DFT results

According to rev-vdW-DF2, the formation of TiI2* and an adsorbed nitrogen atom from TiNI2* on nitrogen/titanium-terminated TiN(100) (remark: a much lower path may exist) has a Ti-N distance in the transition state (breaking bond) of 2.73 Å, a magnitude of the transition state's imaginary frequency (rigid slab) of 29 cm-1, a net Bader charge on the adsorbate in the transition state of -0.62 e and a zero-point correction to the forward barrier of -0.03 eV.